{"compound": "In4ClI3", "space_group": "P3m1", "method": "MACE-MPA-0+D3(BJ) (machine-learned potential)", "remark": "without LO-TO splitting", "ω_max(Γ) [cm-1]": 155}
{"compound": "orthorhombic ordered InP₀.₇₅As₀.₂₅", "space_group": "Amm2", "method": "DFT (PBE)", "mean atomic volume [Å³/atom]": 27.6}
{"compound": "monoclinic lanthanum palladium copper oxide (La₄PdCuO₈)", "space_group": "C2/m", "method": "DFT (r2SCAN)", "remark": "doubtful: it includes the strain energy of another functional's geometry", "formation energy per atom [eV per atom]": -2.70}
{"compound": "tetragonal ordered In₀.₂Ga₀.₈N", "space_group": "I4̄", "method": "DFT (PBE)", "conduction-band effective mass [m_0]": 0.13}
{"compound": "hexagonal hafnium nitride (HfN)", "space_group": "P6₃/mmc", "method": "DFT (PBEsol)", "electronic density of states near the Fermi level (within about 0.2 eV) [states/eV per atom]": 0.256}
{"compound": "trigonal gold aluminum selenide (AuAlSe₂)", "space_group": "P3̄m1", "method": "DFT (r2SCAN)", "formation energy per atom [eV per atom]": -0.34}
{"compound": "trigonal In₈S₂Se₃Te₃", "space_group": "P3m1", "system": "shear strain of +1.5% between the [11̄00] and [0001] directions", "method": "PBE+D3(BJ)", "average nearest-neighbor distance ⟨dNN⟩ [Å]": 2.701, "shortest bond length from S to its first coordination sphere [Å]": 2.589, "first-shell S bond distance (max.) [Å]": 2.595}
{"compound": "tetragonal strontium lanthanum scandium oxide (SrLaScO₄)", "space_group": "I4mm", "method": "DFT (PBEsol)", "formation energy per atom [eV per atom]": -3.35}
{"compound": "tetragonal S₂Sb₂Te", "space_group": "I4₁md", "method": "rev-vdW-DF2", "calculated band-gap energy [eV]": 0.94}
{"compound": "SrPbTi2O6", "space_group": "Pmm2", "method": "DFT (PBE)", "remark": "doubtful", "conduction-band effective mass [m_0]": 0.93}
{"compound": "trigonal ordered ZnS₀.₅Se₀.₅", "space_group": "P3m1", "system": "(0001)-plane biaxial strain: +2.4%", "method": "DFT (PBEsol)", "E_strain [meV/atom]": 9.765, "mean in-plane normal stress in the tension-positive convention [GPa]": 3.174}
{"compound": "monoclinic CMo₂N₂Ta", "space_group": "Cm", "system": "(100)-plane biaxial strain: +1.6%", "method": "DFT (PBEsol)", "electronic density of states near the Fermi level (within about 0.2 eV) [states/eV per atom]": 0.298, "E_strain [meV/atom]": 11.66, "mean in-plane normal stress in the tension-positive convention [GPa]": 11.18}